At the SevenNet-0 (machine-learned potential) level, ZrNiSi [C2/m] shows a modulus of rigidity (Hill average) of 37.70 GPa, a Young's modulus (Voigt–Reuss–Hill average) of 104.6 GPa, a Voigt-Reuss-Hill Poisson ratio ν_VRH of 0.388, a longitudinal sound speed in the polycrystalline material of 5.638 km s⁻¹, a polycrystalline shear wave velocity of 2.414 km s⁻¹ and a Debye temperature (elastic) of 327.7 K.
According to GGA-PBEsol, Cs2Li4BiSb [Pmm2] has a modulus of rigidity (Hill average) of 9.86 GPa, a Young's modulus (Voigt–Reuss–Hill average) of 24.55 GPa, a highest Gamma-point phonon wavenumber of the calculated cell of 386.6 cm-1, an energy of mixing ΔE_mix (reference states: CsLi2Sb and CsLi2Bi, both in space group Pmmn) of 0.770 meV per atom, a Voigt-Reuss-Hill Poisson ratio ν_VRH of 0.244 and a longitudinal sound speed in the polycrystalline material of 2.665 km s⁻¹.
At the PET-OMat-S (machine-learned potential) level, Sr4Ir4TlCdSi2 [I4mm] shows a modulus of rigidity (Hill average) of 31.24 GPa, a Young's modulus (Voigt–Reuss–Hill average) of 76.67 GPa, an elastic modulus C11 of 129.5 GPa, an elastic modulus C12 of 28.89 GPa, an elastic modulus C13 of 23.41 GPa and an elastic modulus C33 of 51.92 GPa.
At the GGA-PBEsol level, CsPbIrH6 [P3m1] shows a modulus of rigidity (Hill average) of 10.70 GPa, a Young's modulus (Voigt–Reuss–Hill average) of 27.34 GPa, an elastic modulus C11 of 48.57 GPa, an elastic modulus C12 of 19.95 GPa and an elastic modulus C13 of 8.31 GPa.
At the HISS level, Ba2SrCaSb2 [P-4m2] shows a modulus of rigidity (Hill average) of 12.67 GPa, a Young's modulus (Voigt–Reuss–Hill average) of 32.95 GPa, an elastic modulus C11 of 44.56 GPa, an elastic modulus C12 of 18.28 GPa, an elastic modulus C13 of 17.52 GPa and an elastic modulus C33 of 51.81 GPa.
According to r2SCAN meta-GGA, GeSiN2O [Cc] has a modulus of rigidity (Hill average) of 81.92 GPa, a Young's modulus (Voigt–Reuss–Hill average) of 194.8 GPa, a Voigt-Reuss-Hill Poisson ratio ν_VRH of 0.189, a longitudinal sound speed in the polycrystalline material of 7.545 km s⁻¹ and a polycrystalline shear wave velocity of 4.672 km s⁻¹.
According to SevenNet-0 (machine-learned potential), Ta2Nb4C3 [P3m1] has a modulus of rigidity (Hill average) of 64.54 GPa, a Young's modulus (Voigt–Reuss–Hill average) of 176.8 GPa, an elastic modulus C11 of 334.5 GPa, an elastic modulus C12 of 159.7 GPa, an elastic modulus C13 of 174.6 GPa and an elastic modulus C33 of 354.8 GPa.
At the MACE-MPA-0 (machine-learned potential) level, Mg2TiSn [P4/mmm] shows a modulus of rigidity (Hill average) of 40.35 GPa, a Young's modulus (Voigt–Reuss–Hill average) of 100.2 GPa, an elastic modulus C11 of 105.4 GPa, an elastic modulus C12 of 49.63 GPa, an elastic modulus C13 of 44.10 GPa and an elastic modulus C33 of 96.40 GPa.
According to PET-MAD-S 1.6 (machine-learned potential), Rh2ZnGa [P4/mmm] has a modulus of rigidity (Hill average) of 88.09 GPa, a Young's modulus (Voigt–Reuss–Hill average) of 227.5 GPa, an elastic modulus C11 of 296.7 GPa, an elastic modulus C12 of 128.2 GPa, an elastic modulus C13 of 124.9 GPa and an elastic modulus C33 of 284.9 GPa.
According to MACE-MPA-0 (machine-learned potential), Mg6PtIn2 [P-62m] has a modulus of rigidity (Hill average) of 18.19 GPa, a Young's modulus (Voigt–Reuss–Hill average) of 47.49 GPa, an elastic modulus C11 of 79.92 GPa, an elastic modulus C12 of 31.12 GPa, an elastic modulus C13 of 32.45 GPa and an elastic modulus C33 of 39.39 GPa.
At the GGA-PBEsol level, Ba2AuP [R-3m] shows a modulus of rigidity (Hill average) of 14.88 GPa, a Young's modulus (Voigt–Reuss–Hill average) of 38.29 GPa, a total-energy difference E − E_Fm-3m of 60.10 meV per atom, a Voigt-Reuss-Hill Poisson ratio ν_VRH of 0.286 and a longitudinal sound speed in the polycrystalline material of 2.886 km s⁻¹.
At the PET-OMat-S (machine-learned potential) level, CoCu4Sn [F-43m] (remark: not the ground state) shows a modulus of rigidity (Hill average) of 33.10 GPa, a Young's modulus (Voigt–Reuss–Hill average) of 90.71 GPa, an elastic modulus C11 of 151.8 GPa, an elastic modulus C12 of 99.07 GPa, an elastic modulus C44 of 38.54 GPa and a Voigt-Reuss-Hill Poisson ratio ν_VRH of 0.370.